Compound & Symmetry & System & Method & Remark & Result \\
\hline
stepped Si(001)-2x1:H surface, SB steps, rebonded edge structure & - & reaction PH3(g) + H* → PH2* + H2(g) (exchange with a surface group; the two bonds swap partners) at a surface Si atom that is rebonded to a step, 4.73 nm² surface cell & ωB97M-V//r2SCAN+rVV10 with a CCSD(T) cluster correction & not checked against measurements & barrier height referenced to the adsorbed state 2.61 eV; saddle-point energy relative to the separated reactants 2.29 eV; E$_{b}$,rev referenced to the adsorbed products 2.59 eV; overall kinetic barrier for reaction and desorption (largest cumulative climb between any state and a later one) 2.61 eV \\
wurtzite GaN & P63mc & Al on Ga's site next to interstitial F, in its lowest form at each charge & DD-r2SCAN & not checked against measurements & P$_{min}$ (q = +1, E$_{F}$ at VBM), lowest principal value of the elastic dipole tensor P$_{ij}$ (P > 0 for expansion) 7.5 eV; middle eigenvalue of the elastic dipole tensor, charge state +1, E$_{F}$ at the valence band maximum (positive for lattice expansion) 9.2 eV; highest principal component of the elastic dipole tensor, P$_{max}$ (charge state +1, Fermi level at the valence band maximum, positive for expansion of the host) 18.8 eV \\
amorphous In-Ga-Zn-O (In:Ga:Zn = 5:1:6) & - & Zn atom (bonded to 4 O; 3.47 Å from the defect) at an O vacancy (charge 0; the missing O was bonded to 1 In, 1 Ga and 2 Zn; nearest metals Ga at 1.5 Å, In at 2.0 Å, Zn at 2.1 Å, Zn at 2.8 Å and Zn at 2.9 Å) & r2SCAN meta-GGA & not checked against measurements; a learned potential made the glass; with the core hole its sign may differ & Zn 1s BE shift (initial state only) vs. mean Zn BE of the defect-free film -0.03 eV; initial-state ΔBE(Zn 1s) vs. the same atom without the defect -0.03 eV \\
Zn-for-Al substitution at the (21$\bar{3}$0) 180° domain wall of wurtzite-structure AlN & - & IDB* structure, kink-kink separation 2.5 cells, kink-mediated wall motion using the existing kinks, defect charge state q = -1, areal density 1/(82 Å²) on the wall & r2SCAN on r2SCAN+rVV10 geometries & not checked against measurements & domain-wall motion barrier without the defect, for the same wall area 1.027 eV \\
amorphous In-Ga-Zn-O (In:Ga:Zn = 5:1:3) & - & Zn atom (bonded to 4 O; 2.71 Å from the defect) at an O vacancy holding two H (charge +2; as one H on metal and a hydroxyl; the missing O was bonded to 3 In and 1 Zn; nearest metals In at 2.1 Å, In at 2.1 Å, In at 2.6 Å, Zn at 2.7 Å and In at 3.6 Å) & r2SCAN meta-GGA & not checked against measurements; a learned potential made the glass; includes a lasting rearrangement of the glass; without the cell's charged background, about 0.2 eV higher per unit of positive charge; with the core hole its sign may differ & Zn 1s BE shift (initial state only) vs. mean Zn BE of the defect-free film 0.08 eV; initial-state ΔBE(Zn 1s) vs. the same atom without the defect 0.15 eV \\
W(110), with half a layer of O in threefold hollows (2×1) & - & recoil ejection of O from the surface, kick along the outward normal to the O atom, which has 3 O-W bonds to the surface and is outermost, 1.13 nm² cell at 0 K, one trajectory after a recoil of 7.778 eV & r2SCAN molecular dynamics & - & restoring force on O at 5.77 fs 5.32 eV/Å; restoring force on O at 12.93 fs 5.14 eV/Å; restoring force on O at 23.18 fs 1.85 eV/Å; restoring force on O at 34.59 fs 1.07 eV/Å; restoring force on O at 51.92 fs 0.45 eV/Å \\
gas-phase reaction WF6 + cyclo[NHSiH2NHSiH2] → W(cyclo[NSiH2NHSiH2])F5 + HF & - & second reactant: a molecular model of a silazane ring of two Si; surface modeled: silicon nitride & PW6B95-D3(BJ)//ωB97X-D3(BJ) & not checked against measurements; a structure keeps a stray imaginary mode & heat of reaction ΔH at 298 K 11.6 kJ/mol \\
CuS$_{2}$ & Pnnm & r²SCAN geometry, c < a < b setting & HSE06 hybrid DFT & - & (ρ₀λ)_a, constant mean free path 9.63 ×10⁻¹⁶ Ω m²; ρλ along the b axis at constant λ 14.9 ×10⁻¹⁶ Ω m²; c-axis ρ₀λ figure of merit in the constant-mean-free-path approximation 13.3 ×10⁻¹⁶ Ω m²; ratio λ/⟨σ⟩ of mean free path to direction-averaged conductivity (constant λ) 12.2 ×10⁻¹⁶ Ω m² \\
Hf$_{3}$Si$_{2}$ & P4/mbm & after r2SCAN structural relaxation & r2SCAN + Boltzmann transport with a constant relaxation time & this method missed its lab check on Hall coefficients for a constant mean free path; a component's sign depends on the scattering that is assumed & ordinary Hall effect (OHE) coefficient in a weak a-axis magnetic field at 295 K (negative for electrons) -0.585 ×10⁻¹⁰ m³/C; R$_{H}$ (ordinary, B → 0, B ∥ c, T = 295 K, negative if electron-like) 2.45 ×10⁻¹⁰ m³/C; ordinary Hall coefficient R$_{0}$ in the weak-field limit at 295 K, averaged over directions (negative for electron-like carriers) 0.427 ×10⁻¹⁰ m³/C \\
isolated Ca⁰–Ca⁰ atom pair & - & collision: head-on, energy: CM frame, electronic state: lowest found & scalar-relativistic Hartree-Fock & not checked against measurements & closest-approach distance at 1 eV 2.960 Å; closest-approach distance at 3 eV 2.418 Å; closest-approach distance at 10 eV 1.796 Å; closest-approach distance at 30 eV 1.384 Å; closest-approach distance at 100 eV 0.996 Å; closest-approach distance at 300 eV 0.730 Å \\
vapor-phase conversion of WCl$_{5}$ to W((CH$_{3}$)$_{3}$CNH)Cl$_{4}$ by protonolysis with (CH$_{3}$)$_{3}$CNH$_{2}$ (byproduct HCl) & - & - & PW6B95-D3(BJ)//ωB97X-D3(BJ) & the same calculation in ωB97M-V missed its lab check on activation energies; strong spin-orbit coupling is left out & enthalpy barrier at 298 K with respect to the free reactants on the doublet potential energy surface 11.1 kJ/mol \\
the reactant complex of the gas-phase protolysis AlH(CH3)2 + HCOOH → Al(HCOO)(CH3)2 + H2 & - & singlet & ωB97X-D3(BJ) & - & ΔS(298 K, 1 bar) relative to separated reactants -175.8 J/(mol K); sum of Hirshfeld atomic charges Σq over the fragment from reactant 1 -0.15 e \\